DFT results

compound, symmetry, theory, mean atomic volume [Å³/atom]
Hg3ZnS2Se2, I4/mmm, PBE, 22